Calculated properties

[r2SCAN+rVV10] Zn2Sn2Sb3P in #5, point defect F_i (remark: may include the filling of a band): Eb of one added F atom = 2.63 eV
[r²SCAN] rock-salt InP in Fm-3m, interstitial F (remark: sensitive to the k-mesh, with the framework broken): Eb of one added F atom = 3.60 eV